DFT results

Task: estimate the HSE06 result for Pt on Si's site next to S on Si's site in diamond cubic Si [Fd-3m] (charge -1, spin 1/2, about Cs symmetry, nucleus: Si with 1 S at 2.20 Å and 3 Si at 2.32 to 2.39 Å, 3.73 Å from the atom with the most spin, mean of 2 alike) (remark: this charge is never the stable one).
Answer: net unpaired spin inside the atomic Voronoi polyhedron 0.011 electrons, s-projected spin magnetization within the atom's PAW sphere 0.001 electrons, integrated p spin density inside the atomic PAW sphere 0.003 electrons and Nd↑ − Nd↓ in the atom's PAW sphere 0.001 electrons

Task: estimate the r2SCAN on HSE06 geometries result for substitutional Mg neighboring substitutional N in diamond (carbon) (charge 0, spin 1/2, about Cs symmetry, nucleus: C with 3 C at 1.48 to 1.49 Å and 1 Mg at 1.84 Å, 3.0 Å from the atom with the most spin, mean of 2 alike).
Answer: net unpaired spin inside the atomic Voronoi polyhedron 0.084 electrons